Simulation summary

r2SCAN+rVV10 predicts that a surface Ru atom (bonded to 6 Al and 4 Ru, and to O of the adsorbate; level with the adsorbate-free surface's top heavy atom) beside reacted NO (split into N (on Al and Ru) and O (on Al and Ru)) on clean (110)-oriented RuAl surface (areal coverage of 1.00 per square nanometer) (remark: other products may be lower) has a smallest bond length d(Ru–Al) of 2.52 Å, a longest Ru-Al bond distance of 2.61 Å, a minimum Ru–Ru bond length of 2.95 Å, a length of the longest ruthenium–ruthenium bond of 3.02 Å and a length of the Ru-O bond to the adsorbed species of 2.26 Å.